DFT results

At the DFT-r2SCAN level, Li2Si3O7 (lithium trisilicate) [Pbcm] shows a shear modulus of 46 GPa and a Young's modulus of 115 GPa.
At the DFT-r2SCAN level, Ag3Al5Ba [Cmcm] shows a shear modulus of 34 GPa and a Young's modulus of 89 GPa.